Calculated properties

According to HISS, a (001)-oriented sodium hexafluoroscandate surface [P2₁/c, No. 14] (12.2 Å film) (remark: doubtful: it includes the strain energy of another functional's geometry) has a surface formation energy of 0.4 J/m2. According to MACE-MPA-0 (machine-learned potential), a (100)-oriented ThPd₂Ge₂ surface [I4/mmm, No. 139] (4.3 Å film) has a surface formation energy of 1.2 J/m2. As measured, ZrO2 (amorphous) has a mean surface energy of 0.5 J/m² (surface in air, drop solution calorimetry). At the DFT-r2SCAN level, the (110) surface of anatase-type ZrO2 [I41/amd] (4.2 Å film) shows a surface formation energy of 1.9 J/m2. At the DFT-PBEsol level, the (110) surface of Y4IrAg3 [P4/mmm] (9.9 Å film) shows a surface formation energy of 1.1 J/m2.